Simulation summary

DFT-PBE run on monoclinic Al₂CaC₂ (P2/m, No. 10), (110)-oriented surface, 7.5 Å film finished: γ_surf = 0.54 J m⁻²
DFT-r2SCAN run on monoclinic MoW (C2/m, No. 12), (100)-oriented surface, 8.9 Å film finished: γ_surf = 3.28 J m⁻²
PBEsol+D3 run on ZnHgSeTe (R3m), (11-20) surface, 8.6 Å film (remark: doubtful: it includes the strain energy of another functional's geometry) finished: γ_surf = 0.34 J m⁻²
DFT-r2SCAN run on Mo2As2O (R-3m), (0001) surface, 12.6 Å film (remark: doubtful: it includes the strain energy of another functional's geometry) finished: γ_surf = 0.55 J m⁻²
DFT-PBE run on cubic PtMnAs (F-43m, No. 216), (110)-oriented surface, 10.5 Å film (remark: doubtful: it includes the strain energy of another functional's geometry) finished: γ_surf = 1.02 J m⁻²
DFT-PBEsol run on rutile VO₂ (P4₂/mnm, No. 136), (100)-oriented surface, 6.8 Å film finished: γ_surf = 0.78 J m⁻²
DFT (LDA) run on trigonal GaInAl₂O₆ (P-3m1, No. 164), (10-10)-oriented surface, 8.2 Å film finished: γ_surf = 1.33 J m⁻²
DFT-PBE run on monoclinic NbAlO₄, (001)-oriented surface, 12.3 Å film (remark: doubtful: it includes the strain energy of another functional's geometry) finished: γ_surf = 0.64 J m⁻²
PET-OMat-S (machine-learned potential) run on cubic SnCdRh₂ (Fm-3m, No. 225), (110)-oriented surface, 4.5 Å film finished: γ_surf = 0.98 J m⁻²
DFT-PBE run on Ga2AsSb (P3m1), (11-20) surface, 8.4 Å film finished: γ_surf = 0.36 J m⁻²
MACE-MPA-0 (machine-learned potential) run on tetragonal Ta₂Se (P4/nmm, No. 129), (100)-oriented surface, 8.4 Å film finished: γ_surf = 1.56 J m⁻²
DFT-PBEsol run on LiCoAs (P4/nmm), (001) surface, 18.2 Å film finished: γ_surf = 0.43 J m⁻²
rSCAN run on cubic LiH (Fm-3m, No. 225), (001)-oriented surface, 4.0 Å film finished: γ_surf = 0.36 J m⁻²
revPBE run on orthorhombic AlMo₃ (Immm, No. 71), (010)-oriented surface, 6.6 Å film (remark: doubtful: it includes the strain energy of another functional's geometry) finished: γ_surf = 2.32 J m⁻²
DFT-PBEsol run on orthorhombic InI (Cmcm, No. 63), (001)-oriented surface, 7.0 Å film finished: γ_surf = 0.20 J m⁻²
DFT-PBE run on tetragonal CuAl (P4/mmm, No. 123), (110)-oriented surface, 9.8 Å film (remark: doubtful: it includes the strain energy of another functional's geometry) finished: γ_surf = 1.05 J m⁻²